DFT results

DFT-r2SCAN predicts that a ScB$_{12}$/Si(111) Schottky junction has an interface energy of 1.36 J/m2.
DFT-r2SCAN gives the crystalline V$_{3}$MoN$_{4}$/Al$_{2}$O$_{3}$ interface, interfacial oxygen 2 nm⁻² (remark: a learned potential made the glass) a work function of the separated electrode of 4.738 eV and a work of adhesion W$_{ad}$ for rigid separation of 2.258 J/m2.
r2SCAN+rVV10 predicts that Pt(111) on V-ended SrVO3(001) (cubic perovskite structure) has an interfacial distance of 2.27 Å.
DFT-r2SCAN gives the crystalline Ni$_{3}$Pt/Al$_{2}$O$_{3}$ interface (remark: a learned potential made the glass) a work function of the separated electrode of 4.925 eV and a work of adhesion W$_{ad}$ for rigid separation of 1.290 J/m2.
r2SCAN+rVV10 with HSE06 band edges gives an Ag(110)/MgGeAs$_{2}$(110) stack (remark: this method failed a lab check: a barrier's change between two metals on one substrate) an n-type barrier height of 0.94 eV and a p-type barrier height of 0.57 eV.
r2SCAN+rVV10 with HSE06 band edges gives the MgAl$_{2}$C$_{2}$(0001)/InAs(110) heterojunction a barrier height for holes going from MgAl$_{2}$C$_{2}$ to InAs of 0.05 eV and a barrier height for electrons going from InAs to MgAl$_{2}$C$_{2}$ of 2.29 eV.
r2SCAN+rVV10 with HSE06 band edges gives the AgCoO$_{2}$(0001)/HfO$_{2}$(011) (Pbca) heterojunction a barrier height for holes going from AgCoO$_{2}$ to HfO$_{2}$ of 3.10 eV and a barrier height for electrons going from HfO$_{2}$ to AgCoO$_{2}$ of -0.11 eV.
r2SCAN+rVV10 predicts that AuBr(001) deposited on CrN(100) has a W$_{sep}$ of 0.44 J/m2, a shortest interfacial contact distance of 3.00 Å and an interface dipole Δ of 0.14 eV.
r2SCAN+rVV10 with HSE06 band edges gives P4/mmm TaRu(101) on Fmmm Rb2P3(011) (remark: this method failed a lab check: a barrier's change between two metals on one substrate) an n-type barrier height of 1.12 eV and a p-type barrier height of 0.23 eV.
HSE06 + spin-orbit coupling gives ZnSe0.8125Te0.1875/Zn0.75Mg0.25Se on GaAs(001) a barrier height for electrons going from ZnSe$_{0.8125}$Te$_{0.1875}$ to Zn$_{0.75}$Mg$_{0.25}$Se of -0.033 eV, a barrier height for holes going from ZnSe$_{0.8125}$Te$_{0.1875}$ to Zn$_{0.75}$Mg$_{0.25}$Se of 0.570 eV, a calculated band gap E$_{g}$ of ZnSe$_{0.8125}$Te$_{0.1875}$ of 2.006 eV and a calculated band gap E$_{g}$ of Zn$_{0.75}$Mg$_{0.25}$Se of 2.543 eV.
r2SCAN+rVV10 predicts that NiGe(101) deposited on AgAuF$_{4}$(112) has a shortest interfacial contact distance of 1.80 Å and an interface dipole Δ of -1.61 eV.
DFT-r2SCAN gives an YAu/β-Ga$_{2}$O$_{3}$(001) Schottky junction an interface energy of -4.44 J/m2.